DFT results

Ge₅Sn (No. 119) (uniaxial [001] strain of -0.75%) was studied in DFT (LDA), where its volume equals 24 Å³ per atom. Within SevenNet-l3i5 (machine-learned potential), SrLa₂Cu₂O₆ (No. 139) (uniaxial [100] strain of -3%) is found to have a volume of 13 Å³ per atom.